1. Rb2TiCl2F4 (C2/m): r²SCAN number of 2p electrons per fluorine atom in filled states 5.6, mean energy of the filled fluorine 2p states measured from the valence band edge -2.58 eV
2. RuRh2Ga4 (I4/mmm): r²SCAN number of 4d electrons per ruthenium atom in filled states 7.5, occupied Ru 4d band center relative to the Fermi level -2.71 eV, number of 4d electrons per rhodium atom in filled states 8.4, occupied Rh 4d band center relative to the Fermi level -3.14 eV, number of 4s electrons per gallium atom in filled states 1.0, occupied Ga 4s band center relative to the Fermi level -7.76 eV
3. C13H11ClF3NO2 (P-1): r²SCAN+rVV10 number of 2p electrons per nitrogen atom in filled states 3.5, mean energy of the filled nitrogen 2p states measured from the valence band edge -5.75 eV, number of 3p electrons per chlorine atom in filled states 5.0, mean energy of the filled chlorine 3p states measured from the valence band edge -3.07 eV, number of 2p electrons per fluorine atom in filled states 5.1, mean energy of the filled fluorine 2p states measured from the valence band edge -6.01 eV
4. EuTaO4 (C2/c): r²SCAN number of 2p electrons per oxygen atom in filled states 4.8, mean energy of the filled oxygen 2p states measured from the valence band edge -2.47 eV
5. LaAg7Ga5 (Imm2): r²SCAN number of 5d electrons per lanthanum atom in filled states 2.4, occupied La 5d band center relative to the Fermi level -2.38 eV, number of 4f electrons per lanthanum atom in filled states 0.1, occupied La 4f band center relative to the Fermi level -2.21 eV, number of 4d electrons per silver atom in filled states 9.8, occupied Ag 4d band center relative to the Fermi level -5.28 eV
6. CaLa5Ag4 (P4/mmm): r²SCAN number of 5d electrons per lanthanum atom in filled states 2.3, occupied La 5d band center relative to the Fermi level -1.46 eV, number of 4f electrons per lanthanum atom in filled states 0.1, occupied La 4f band center relative to the Fermi level -1.33 eV, number of 4d electrons per silver atom in filled states 9.7, occupied Ag 4d band center relative to the Fermi level -5.07 eV
7. DyPt4In (F-43m): r²SCAN number of 5p electrons per indium atom in filled states 1.9, occupied In 5p band center relative to the Fermi level -4.27 eV
8. C14H15ClCuN2O7 (P-1): r²SCAN+rVV10 number of 2p electrons per carbon atom in filled states 2.6, mean energy of the filled carbon 2p states measured from the valence band edge -5.36 eV, number of 2p electrons per oxygen atom in filled states 4.7, mean energy of the filled oxygen 2p states measured from the valence band edge -3.91 eV, number of 3p electrons per chlorine atom in filled states 5.6, mean energy of the filled chlorine 3p states measured from the valence band edge -1.58 eV
9. CeIn2GaBr6 (P21/c): r²SCAN+U number of 5d electrons per cerium atom in filled states 1.6, number of 4f electrons per cerium atom in filled states 1.2, mean energy of the filled cerium 4f states measured from the valence band edge -0.12 eV, number of 5s electrons per indium atom in filled states 1.9, mean energy of the filled indium 5s states measured from the valence band edge -2.41 eV, number of 5p electrons per indium atom in filled states 0.8
10. FrH4I3 (C2/m): r²SCAN+rVV10 number of 1s electrons per hydrogen atom in filled states 1.0, mean energy of the filled hydrogen 1s states measured from the valence band edge -4.96 eV, number of 5p electrons per iodine atom in filled states 5.2, mean energy of the filled iodine 5p states measured from the valence band edge -1.40 eV
11. Cs2Pd4U6S17 (P4/mnc): r²SCAN number of 5p electrons per cesium atom in filled states 6.0, mean energy of the filled cesium 5p states measured from the valence band edge -8.32 eV, number of 4d electrons per palladium atom in filled states 8.8, mean energy of the filled palladium 4d states measured from the valence band edge -3.31 eV, number of 6d electrons per uranium atom in filled states 2.4, number of 5f electrons per uranium atom in filled states 2.8
12. C13H17N5OS2Zn (P-1): r²SCAN+rVV10 number of 3d electrons per zinc atom in filled states 9.9, mean energy of the filled zinc 3d states measured from the valence band edge -4.76 eV, number of 2p electrons per carbon atom in filled states 2.7, mean energy of the filled carbon 2p states measured from the valence band edge -5.14 eV, number of 2p electrons per oxygen atom in filled states 4.7, mean energy of the filled oxygen 2p states measured from the valence band edge -3.93 eV
13. Ti2Fe2IrPtGa2 (P-4m2): r²SCAN number of 5d electrons per platinum atom in filled states 8.9, occupied Pt 5d band center relative to the Fermi level -4.47 eV, number of 4s electrons per gallium atom in filled states 1.2, occupied Ga 4s band center relative to the Fermi level -7.79 eV, number of 4p electrons per gallium atom in filled states 2.6, occupied Ga 4p band center relative to the Fermi level -3.93 eV
14. Y8P3NS4 (R-3m): r²SCAN number of 4d electrons per yttrium atom in filled states 1.9, occupied Y 4d band center relative to the Fermi level -3.60 eV, number of 3p electrons per phosphorus atom in filled states 3.9, occupied P 3p band center relative to the Fermi level -3.40 eV, number of 2p electrons per nitrogen atom in filled states 4.2, occupied N 2p band center relative to the Fermi level -3.62 eV
15. CuC6H8O4·2H2O (P-1): r²SCAN+rVV10 number of 2p electrons per oxygen atom in filled states 4.8, mean energy of the filled oxygen 2p states measured from the valence band edge -4.11 eV
16. Y4SnPS2 (P2/m): r²SCAN number of 4d electrons per yttrium atom in filled states 2.0, number of 5s electrons per tin atom in filled states 1.3, occupied Sn 5s band center relative to the Fermi level -7.52 eV, number of 5p electrons per tin atom in filled states 3.1, occupied Sn 5p band center relative to the Fermi level -1.78 eV, number of 3p electrons per phosphorus atom in filled states 4.0
17. Cu2Au2Ge (C2/m): r²SCAN number of 3d electrons per copper atom in filled states 9.8, occupied Cu 3d band center relative to the Fermi level -2.86 eV, number of 5d electrons per gold atom in filled states 9.7, occupied Au 5d band center relative to the Fermi level -5.12 eV, number of 4s electrons per germanium atom in filled states 1.7, occupied Ge 4s band center relative to the Fermi level -8.72 eV
18. Mn2Rh3Sn (Cmmm): r²SCAN number of 5p electrons per tin atom in filled states 2.7, occupied Sn 5p band center relative to the Fermi level -4.34 eV
19. Rb5Np2O8(O2)2 (C2/m): r²SCAN number of 4p electrons per rubidium atom in filled states 6.0, occupied Rb 4p band center relative to the Fermi level -10.50 eV, number of 6d electrons per neptunium atom in filled states 1.7, occupied Np 6d band center relative to the Fermi level -3.90 eV, number of 5f electrons per neptunium atom in filled states 3.7, occupied Np 5f band center relative to the Fermi level -2.33 eV
20. V3Mn4Fe (P4/mmm): r²SCAN number of 3d electrons per vanadium atom in filled states 3.9, occupied V 3d band center relative to the Fermi level -1.88 eV, number of 3d electrons per manganese atom in filled states 5.8, occupied Mn 3d band center relative to the Fermi level -2.24 eV, number of 3d electrons per iron atom in filled states 6.7, occupied Fe 3d band center relative to the Fermi level -2.61 eV
21. BiGaTeO6 (P312): r²SCAN number of 6s electrons per bismuth atom in filled states 1.9, mean energy of the filled bismuth 6s states measured from the valence band edge -8.33 eV, number of 6p electrons per bismuth atom in filled states 1.2, mean energy of the filled bismuth 6p states measured from the valence band edge -4.35 eV, number of 4s electrons per gallium atom in filled states 0.5, mean energy of the filled gallium 4s states measured from the valence band edge -6.46 eV
22. C4H6CdClN3O3S (P-1): r²SCAN+rVV10 number of 2p electrons per nitrogen atom in filled states 3.5, mean energy of the filled nitrogen 2p states measured from the valence band edge -4.69 eV, number of 1s electrons per hydrogen atom in filled states 0.7, mean energy of the filled hydrogen 1s states measured from the valence band edge -5.74 eV, number of 3p electrons per sulfur atom in filled states 1.5, mean energy of the filled sulfur 3p states measured from the valence band edge -6.27 eV
23. Ba3InGa3 (C2/m): r²SCAN number of 4s electrons per gallium atom in filled states 1.3, occupied Ga 4s band center relative to the Fermi level -5.89 eV, number of 4p electrons per gallium atom in filled states 2.7, occupied Ga 4p band center relative to the Fermi level -1.71 eV
24. Ag4Zn2Al (Cmmm): r²SCAN number of 4d electrons per silver atom in filled states 9.8, occupied Ag 4d band center relative to the Fermi level -5.10 eV, number of 3d electrons per zinc atom in filled states 10, occupied Zn 3d band center relative to the Fermi level -7.74 eV, number of 3p electrons per aluminum atom in filled states 3.1, occupied Al 3p band center relative to the Fermi level -3.26 eV
25. Ba3MgPa2O9 (P-3m1): r²SCAN number of 2p electrons per oxygen atom in filled states 4.9, mean energy of the filled oxygen 2p states measured from the valence band edge -1.91 eV
26. Cs2HgBiH (P21/m): r²SCAN+rVV10 number of 5p electrons per cesium atom in filled states 6.0, mean energy of the filled cesium 5p states measured from the valence band edge -9.46 eV, number of 5d electrons per mercury atom in filled states 9.9, mean energy of the filled mercury 5d states measured from the valence band edge -7.09 eV, number of 6s electrons per bismuth atom in filled states 1.9, mean energy of the filled bismuth 6s states measured from the valence band edge -9.93 eV
27. LaIr3Sn2 (P6/mmm): r²SCAN number of 5s electrons per tin atom in filled states 1.3, occupied Sn 5s band center relative to the Fermi level -8.60 eV, number of 5p electrons per tin atom in filled states 2.6, occupied Sn 5p band center relative to the Fermi level -4.08 eV
28. Sc3CuAl3Ge2 (P-62m): r²SCAN number of 3d electrons per scandium atom in filled states 1.9, occupied Sc 3d band center relative to the Fermi level -2.18 eV, number of 3d electrons per copper atom in filled states 9.7, occupied Cu 3d band center relative to the Fermi level -4.20 eV, number of 3p electrons per aluminum atom in filled states 2.4, occupied Al 3p band center relative to the Fermi level -3.85 eV
29. Y6SbP2S3 (C2/m): r²SCAN number of 4d electrons per yttrium atom in filled states 2.1, number of 5s electrons per antimony atom in filled states 1.4, occupied Sb 5s band center relative to the Fermi level -9.94 eV, number of 5p electrons per antimony atom in filled states 3.9, occupied Sb 5p band center relative to the Fermi level -2.89 eV, number of 3p electrons per phosphorus atom in filled states 4.0
30. Pd2GaAs (P21/c): r²SCAN number of 4d electrons per palladium atom in filled states 9.2, occupied Pd 4d band center relative to the Fermi level -3.73 eV, number of 4s electrons per gallium atom in filled states 1.2, occupied Ga 4s band center relative to the Fermi level -6.71 eV, number of 4p electrons per gallium atom in filled states 2.0, occupied Ga 4p band center relative to the Fermi level -3.70 eV
31. LaCeTi2O6 (Pmn21): r²SCAN+U number of 4f electrons per cerium atom in filled states 1.2, mean energy of the filled cerium 4f states measured from the valence band edge -0.77 eV, number of 3d electrons per titanium atom in filled states 2.1, mean energy of the filled titanium 3d states measured from the valence band edge -3.82 eV, number of 2p electrons per oxygen atom in filled states 4.9, mean energy of the filled oxygen 2p states measured from the valence band edge -5.02 eV
32. TiP2O7 (P21/c): r²SCAN number of 3d electrons per titanium atom in filled states 1.9, mean energy of the filled titanium 3d states measured from the valence band edge -4.00 eV, number of 3p electrons per phosphorus atom in filled states 1.0, mean energy of the filled phosphorus 3p states measured from the valence band edge -5.42 eV, number of 2p electrons per oxygen atom in filled states 5.0, mean energy of the filled oxygen 2p states measured from the valence band edge -3.01 eV